First-principles data

Compound & Symmetry & System & Functional & Density of states within about 0.4 eV of the Fermi level [states/eV per atom] \\
\hline
La₉Ga₄ & I4/m & - & HSE12s & 0.789 \\
Cu5Al11 & P4mm & Pt substituting for Cu (site 2 of 5), 20% Pt & WC & 0.343 \\